Calculated properties

compound & symmetry & system & theory & result \\
\hline
In₅NP₂As₂ & R3m & -0.8% biaxial strain in the (0001) plane & MACE-MPA-0 (machine-learned potential) & volume 25 Å³ per atom \\
Hf-Ni compound HfNi₃ & Pm3̄m & - & optB88-vdW & Poisson's ratio (Hill average) 0.322; longitudinal speed of sound in a polycrystal 4.964 km/s; transverse speed of sound in a polycrystal 2.544 km/s; elastic Debye temperature 361.8 K \\
Zr-Pd-Ni-Ga compound ZrPdNiGa & F4̄3m & on the lattice of ZrPdNiSn & DFT (PBEsol) & computed band gap 0.0 eV \\
La₂Pd₂SiAs & P6̄m2 & at 2 GPa & DFT (PBEsol) & computed band gap 0.0 eV \\